r²SCAN+U run on Mn2O14Sb3Y3 in R-3m finished: average electron effective mass = 0.42 mₑ
r²SCAN+rVV10 run on Ba2MnZrTe5 in Cmc21 finished: average electron effective mass = 0.51 mₑ